Simulation summary

LAK gives NRu2Zr (Cmmm) a density of states within about 0.2 eV of the Fermi energy of 0.627 states/eV per atom.
HSE06 hybrid DFT gives PuCl3 (P63/m) (remark: doubtful) a density of states within about 0.2 eV of the Fermi energy of 0.732 states/eV per atom and a spin polarization near EF of 100 %.
HSE06 hybrid DFT predicts that CNb4PSb2 (P-3m1) has a formation energy of -0.6 eV/atom.
rVV10 gives Ag3Br4Cl4Cu (C2/m) a formation energy of -0.6 eV/atom.
SevenNet-l3i5 (machine-learned potential) gives ordered In0.5Ga0.5P (Cmmm) a ΔE_mix vs. P42/mnm GaP and P42/mnm InP of 10.13 meV per atom.
r2SCAN meta-GGA gives S4Sc3 (I4/mmm) (-0.8% (100) biaxial strain) a density of states within about 0.2 eV of the Fermi energy of 0.269 states/eV per atom, a total energy per atom referenced to zero strain of 1.742 meV per atom and an average in-plane stress (tensile positive) of -1.857 GPa.
MN15-L predicts that PtSe6Sn2 (P-31m) (+1.5% (0001) biaxial strain) has a computed band gap Eg of 1.0 eV.
TASK gives Al2La2O2SSe3 (Pmc21) a harmonic mean of the directional hole effective masses of 0.578 m_e.
HSE06 hybrid DFT gives CaMg2S2Se (Immm) a computed band gap Eg of 3.7 eV.
r2SCAN meta-GGA gives Ge2Mg2N3P (C2) a mean bond length at the P site for 4-fold coordination of 2.343 Å and a mean bond length at the N site for 4-fold coordination of 2.022 Å.
DFT (PBEsol) predicts that FeMn (Pmmn) has a density of states within about 0.4 eV of the Fermi energy of 1.205 states/eV per atom.
r2SCAN meta-GGA predicts that I6KLaTl2 (R3) has a cell volume per atom of 49 Å^3/atom.
GAM predicts that ordered Na0.5K1.5S (P-4m2) has an elastic tensor component C33 of 37.08 GPa, an elastic tensor component C44 of 1.13 GPa, a Poisson's ratio (Voigt–Reuss–Hill average) of 0.388, a vL (polycrystal) of 3.844 km/s, a transverse sound velocity vt of the polycrystalline aggregate of 1.645 km/s and an elastic Debye temperature θD of 173.6 K.
DFT (PBEsol) gives AsCu3 (Pm-3m) (at 3 GPa) (remark: doubtful) a mean Fermi speed of 9.522 10⁵ m/s.
rVV10 predicts that 1T-silicon ditelluride (+2% axial strain along [11-20] at fixed cross-section) has a minimum optical phonon frequency ω_min at the Γ point (imaginary modes negative) of 74.51 cm^-1.
optB88-vdW predicts that La2O4SeTeY2 (Amm2) (+2% (001) biaxial strain) has a computed minimum direct band gap of 2.130 eV.
HSE06 hybrid DFT gives GdScO2 (R-3m) (at 12 GPa) a cell volume per atom of 16 Å^3/atom.
HSE06 hybrid DFT gives HfIr4Ti3Y2 (C222) (+1.6% axial strain along [100] at fixed cross-section) a density of states within about 0.2 eV of the Fermi energy of 0.743 states/eV per atom, a total energy per atom referenced to zero strain of 3.555 meV per atom and a longitudinal stress in uniaxial tension (+) or compression (−) of 3.508 GPa.
r2SCAN meta-GGA gives Cd3ZnS4 (P-43m) a mean κ_lat (T = 300 K) of 10.35 W/m·K and an orientation-averaged phonon thermal conductivity at room temperature for isotopically pure material of 10.95 W/m·K.
N12-SX predicts that Sc2HfRh2 (P-3m1) has a density of states within about 0.2 eV of the Fermi energy of 0.487 states/eV per atom.
r2SCAN meta-GGA gives CGe3Si6Sn2 (C2) a highest zone-center phonon frequency of the computed cell of 645.9 cm^-1 and a ΔE_mix vs. C2 Si6CGe5 and C2 Si6CSn5 of 17.95 meV per atom.
MACE-MPA-0 (machine-learned potential) predicts that CuSn3Sr (I4mm) (remark: without LO-TO splitting) has a maximum zone-center phonon frequency (no LO-TO splitting) of 178 cm^-1.
r2SCAN meta-GGA gives CN2NbW2 (Cm) a λ of 0.500 and an electronic mean free path ℓ at room temperature of 7.353 nm.
SevenNet-l3i5 (machine-learned potential) gives AgCFO3Sr (P-6m2) a formation energy of -1.9 eV/atom.